Formula & Symmetry & Case & Method & Remark & Formation energy with Fermi level in mid gap [eV] \\
\hline
tetragonal MgBeSn$_{2}$P$_{4}$ & I$\bar{4}$ & Al$_{Mg}$, under the most favorable growth conditions for the defect & r2SCAN with HSE06 band edges & - & 0.02 \\
orpiment (As2S3) & P21/c & Mg on As's site, site 4e at 0.1 0.31 0.23, in the growth that favours it most & r2SCAN+rVV10 with HSE06 band edges & - & 1.32 \\
monoclinic K$_{2}$ThSeS$_{2}$ & C2/m & Nb$_{Th}$, under the most favorable growth conditions for the defect & r2SCAN+rVV10 with HSE06 band edges & - & 1.33 \\
monoclinic KH$_{3}$Se$_{2}$O$_{8}$ & P2$_{1}$/c & Li$_{i}$, at the chemical potentials of the host's decomposition phases & r2SCAN with HSE06 band edges & further charges may be stable & 1.26 \\